First-principles data

Within r2SCAN, CdZn3O4 [P3m1] is found to have a specific heat cv at 298 K of 0.438 J/g·K.
scandium niobate (ScNbO4) [Pnc2, no. 30] (for T = 300 K) was studied in r2SCAN, where its cubic anharmonic force as a percentage of the harmonic force at classical thermal displacements equals 14, its four-phonon scattering as a percentage of all scattering of heat-carrying phonons equals 3 and its 100 × κC/(κP + κC) equals 6.
Within r2SCAN+U, barium yttrium cobalt oxide (BaYCo2O5) [P1, no. 1] is found to have an average vibrational frequency of the barium atoms of 101 cm⁻¹, an average vibrational frequency of the yttrium atoms of 165 cm⁻¹, an average vibrational frequency of the cobalt atoms of 236 cm⁻¹ and an average vibrational frequency of the oxygen atoms of 372 cm⁻¹.
Within r2SCAN, ScZr2 intermetallic [Cmcm, no. 63] is found to have a one-dimensional rms displacement of Sc atoms at 298 K of 0.089 Å and a one-dimensional rms displacement of Zr atoms at 298 K of 0.081 Å.
SmVO3 [Pnma] was studied in r2SCAN+U, where its one-dimensional rms displacement of Sm atoms at 298 K equals 0.066 Å, its one-dimensional rms displacement of V atoms at 298 K equals 0.056 Å and its one-dimensional rms displacement of O atoms at 298 K equals 0.074 Å.
barium yttrium copper telluride (BaYCuTe3) [Cmcm, no. 63] (for T = 300 K) was studied in r2SCAN+rVV10, where its κ_lat equals 1.6 W/m-K, its lattice thermal conductivity without isotope scattering equals 1.6 W/m-K, its lattice thermal conductivity at a grain size of 100 nm equals 1.3 W/m-K, its phonon thermal diffusivity equals 1.2 mm²/s, its ρc_v equals 1.31 MJ/(m³ K) and its anharmonic linewidth/frequency (heat-capacity-weighted, %) equals 2.7.
Electrons in LiHSO4 [P21/c] was studied in HSE06 + SOC, where its S at carrier concentration 1e+18 cm⁻³ and T = 600 K equals -517 μV K⁻¹, its S at carrier concentration 1e+19 cm⁻³ and T = 600 K equals -321 μV K⁻¹ and its S at carrier concentration 1e+20 cm⁻³ and T = 600 K equals -141 μV K⁻¹.
Within r2SCAN, calcium scandate (CaSc2O4) [Fd-3m, no. 227] (for T = 600 K) is found to have a 50% thermal conductivity accumulation frequency at 100 nm grain size of 103 cm⁻¹ and a 90% thermal conductivity accumulation frequency at 100 nm grain size of 290 cm⁻¹.
CaNbO6Sb [P-31c, no. 163] (for T = 600 K) was studied in r2SCAN, where its κ_lat equals 3.2 W/m-K, its lattice thermal conductivity without isotope scattering equals 3.2 W/m-K, its lattice thermal conductivity at a grain size of 100 nm equals 2.6 W/m-K, its phonon thermal diffusivity equals 1.1 mm²/s, its ρc_v equals 2.85 MJ/(m³ K) and its anharmonic linewidth/frequency (heat-capacity-weighted, %) equals 4.5.
Within r2SCAN, O14S2Sm2Te2Zn [P-1, no. 2] is found to have a specific heat cv at 298 K of 0.410 J/g·K.
Ga2AlTe3 [C2/m] (at 300 K) was studied in r2SCAN+rVV10, where its median group velocity vg of the heat carriers in the most thermally resistive direction equals 0.66 km s⁻¹ and its median relaxation time of heat-carrying phonons along the lowest-κ direction equals 52 ps.
Negative charge carriers (e⁻) in rubidium lead oxide (Rb2PbO3) [Cmc21, no. 36] was studied in HSE06 + SOC, where its highest power factor normalised by the relaxation time at 300 K equals 2.9 ×10¹⁰ W/(m K² s), its highest power factor normalised by the relaxation time at 600 K equals 7.8 ×10¹⁰ W/(m K² s) and its highest power factor normalised by the relaxation time at 900 K equals 14 ×10¹⁰ W/(m K² s).